DFT results

When a surface Hf atom (bonded to 5 O, and to Cl of the adsorbate; 0.7 Å below the adsorbate-free surface's top heavy atom) beside reacted TaCl5 (split into Cl4Ta (on Hf and O) and Cl (on Hf)) on clean monoclinic HfO2(001) surface (surface coverage 0.95 nm⁻²) is calculated with r²SCAN+rVV10 (remark: the surface is metastable, as it has a lower form; other products may be lower), the shortest Hf–O bond length is 1.96 Å, the longest Hf-O bond distance is 2.61 Å and the Hf–Cl(ads) bond length is 2.57 Å.